DFT results

According to HSE06-D3(BJ)//r²SCAN+rVV10, the reaction Hf* + F* + Hdmae(g) → Hf(dmae)* + HF(g) (dmae = 2-dimethylaminoethoxide) at a top Hf atom (originally bonded to already come out onto the surface, 6.3 Å from its site, and has 6 F) on F-terminated m-HfO2(-111) (18.3 F nm⁻²) (1.31 nm² supercell with the surface rebuilt) (remark: not checked against measurements; the surface has many rebuilt forms, and lower ones may exist; the surface is metastable, as it has a lower form) has a ligand-uptake reaction energy of -0.71 eV.
At the ωB97M-V//r²SCAN+rVV10 level, the reaction Al(acac)* + F* + Hacac(g) → Al(acac)2* + HF(g) at a top Al atom (originally bonded to 5 F) on α-AlF3(01-12) (CN = 5 site) (surface area of 1.92 nm² per cell) (remark: not checked against measurements; a state may be metastable) shows a ligand-uptake reaction energy of 0.17 eV.
At the r²SCAN+rVV10 level, the reaction Al(OCH3)2* + F* + CH3OH(g) → Al(OCH3)3* + HF(g) at a top Al atom (originally bonded to 3 O and 3 F) on surface-fluorinated α-Al2O3(0001), 15.3 F nm⁻² (surface area of 1.37 nm² per cell) (remark: not checked against measurements; a state may be metastable) shows a ligand-uptake reaction energy of 0.49 eV.